First-principles data

When YLuAl2O6 (space group P-3m1) (+2% biaxial strain in the (0001) plane, other dimensions held) is calculated with DFT (PBE), the E_strain is 10.12 meV atom⁻¹ and the avg. in-plane stress (+ = tension) is 6.870 GPa.
When FeGe₂ (space group Fmmm) (biaxially strained by +1% in the (110) plane) is calculated with CHGNet 0.3.0 (machine-learned potential), the E_strain is 0.729 meV atom⁻¹ and the avg. in-plane stress (+ = tension) is 0.701 GPa.
When SiO₂ (space group C2/c) (-2.25% [100] uniaxial strain) is calculated with PET-OMAD-S+D3(BJ) (machine-learned potential), the E_strain is 1.581 meV atom⁻¹ and the uniaxial stress (+ tensile, − compressive) is -1.528 GPa.
We ran MACE-MPA-0 (machine-learned potential) on β-CrPO4 (space group Cmcm) (+3% biaxial strain in the (001) plane, other dimensions held) (remark: not the ground state) and found that its E_strain is 18.85 meV atom⁻¹ and its avg. in-plane stress (+ = tension) is 8.700 GPa.
We ran PET-OMat-S+D3(BJ) (machine-learned potential) on 1T-SnSe2 (space group P-3m1) (-0.75% uniaxial strain along [1-100]) and found that its E_strain is 0.397 meV atom⁻¹ and its uniaxial stress (+ tensile, − compressive) is -0.678 GPa.
When PbCdS₂O₆ (space group Pm) (+1% [001] uniaxial strain) is calculated with DFT (PBEsol), the E_strain is 0.080 meV atom⁻¹ and the uniaxial stress (+ tensile, − compressive) is 0.381 GPa.
When Hf₂CuAl₃ (space group Cm) (biaxially strained by -2% in the (001) plane) is calculated with PET-MAD-S 1.6 (machine-learned potential), the E_strain is 11.35 meV atom⁻¹ and the avg. in-plane stress (+ = tension) is -5.599 GPa.
When Na₂BaMgPNO₈ (space group P3) (+3.6% [112̄0] uniaxial strain) is calculated with PET-OMAD-S (machine-learned potential), the E_strain is 5.244 meV atom⁻¹ and the uniaxial stress (+ tensile, − compressive) is 3.937 GPa.
When ZnLa₄HgSe₈ (space group I4̄) (biaxially strained by +1% in the (001) plane) is calculated with PET-OMat-S (machine-learned potential), the E_strain is 1.181 meV atom⁻¹ and the avg. in-plane stress (+ = tension) is 0.591 GPa.
When Mg₃Au (space group P6₃/mmc) (biaxially strained by +0.8% in the (0001) plane) is calculated with EAM (force field), the E_strain is 1.068 meV atom⁻¹ and the avg. in-plane stress (+ = tension) is 0.924 GPa.
We ran rigid-ion Morse (force field) on SnSiO4 (space group Cmmm) (+1% uniaxial strain along [001], other dimensions held) and found that its E_strain is 1.378 meV atom⁻¹ and its uniaxial stress (+ tensile, − compressive) is 4.327 GPa.
When Ba₂SrTi₃O₉ (space group Amm2) (uniaxial [100] strain of -2.25%, laterally clamped) is calculated with DFT (r2SCAN), the E_strain is 7.135 meV atom⁻¹ and the uniaxial stress (+ tensile, − compressive) is -7.839 GPa.
We ran PET-MAD-S 1.6+D3(BJ) (machine-learned potential) on In3GaTeSe3 (space group P3m1) (+2% uniaxial strain along [0001], other dimensions held) and found that its E_strain is 1.294 meV atom⁻¹ and its uniaxial stress (+ tensile, − compressive) is 0.664 GPa.
We ran MACE-MPA-0 (machine-learned potential) on Pb2HfNbO6 (space group P4/mmm) (+1% uniaxial strain along [001]) and found that its E_strain is 0.949 meV atom⁻¹ and its uniaxial stress (+ tensile, − compressive) is 2.131 GPa.
We ran MACE-MPA-0 (machine-learned potential) on HfWO5 (space group Pm) (+1.5% biaxial strain in the (100) plane) and found that its E_strain is 6.055 meV atom⁻¹ and its avg. in-plane stress (+ = tension) is 5.101 GPa.
When A15 V₃Co (biaxially strained by +0.8% in the (001) plane) is calculated with DFT (PBEsol), the E_strain is 2.299 meV atom⁻¹ and the avg. in-plane stress (+ = tension) is 3.804 GPa.